Calculated properties

formula, symmetry, system, experimental value, theory, remark, magnetization M [μB/atom]
hexagonal PdNi, "P-6m2, #187", -, -, GGA-PBE, -, 0.57
orthorhombic TiFeB2, "Pmn2_1, #31", -, -, GGA-PBE, not the ground state, 0.33
Ce2O3, -, "(0001) film, about 12 Å thick", -, r²SCAN, -, 0.40
CsCrCl3, C2/m, "(100) surface, 6.2 Å film", -, GGA-PBEsol, not the ground state, 0.80
MnNiAl, P63/mmc, "(11-20) surface, 4.1 Å film", -, DFT-LDA, -, 1.15
cubic CoCu3 (111), "Pm-3m, #221", 6.1 Å slab, -, GGA-PBE, -, 0.32
bcc elemental iron (001), -, 10.1 Å slab, -, GGA-PBEsol, -, 2.50
orthorhombic MnCoPtNi, "Imma, #74", -, -, revPBE, -, 1.27
orthorhombic FeCoB2 (010), "Pmc2_1, #26", 11.7 Å slab, -, GGA-PBEsol, -, 0.35
EuO, Fm-3m, -, saturation moment per atom 3.4 μB (ground state), GGA-PBE, -, 3.47
tetragonal PdNi2, "I4/mmm, #139", -, -, DFT-LDA, -, 0.54
tetragonal FeCu2PdN, "P4/mmm, #123", -, -, GGA-PBE, -, 0.55